DFT results

1. silver fluoride AgF (P63/mmc): DFT (r2SCAN) formation energy -1.13 eV/atom [experimental value: AgF (fluorargyrite): formation enthalpy -48.9 kcal/mol (298 K)]
2. BeB2O4 (Iba2): r2SCAN+rVV10 formation energy -2.69 eV/atom
3. Hg3ZnSe4 (I-42m): r2SCAN+rVV10 formation energy -0.37 eV/atom
4. copper cadmium sulfide Cu2CdS2 (C222): DFT (r2SCAN) formation energy -0.38 eV/atom
5. potassium copper selenide KCu4Se3 (P4/mmm): rev-vdW-DF2 formation energy -0.36 eV/atom
6. Na5Cu4O9 (P-1): DFT (r2SCAN) formation energy -1.06 eV/atom
7. cobalt uranium oxide Co2UO6 (P-31m): r2SCAN+U formation energy -2.03 eV/atom
8. Ba2SbTe (C2/m): DFT (r2SCAN) formation energy -1.64 eV/atom
9. Cs2PdH4 (P42/mnm): r2SCAN+rVV10 formation energy -0.35 eV/atom
10. palladium antimonide PdSb2 (Pnnm): DFT (r2SCAN) formation energy -0.34 eV/atom
11. Tl2AgAuS2 (C2/c): DFT (r2SCAN) formation energy -0.30 eV/atom
12. thallium chromium sulfide TlCrS2 (R-3m): hybrid DFT (HSE06) formation energy -0.80 eV/atom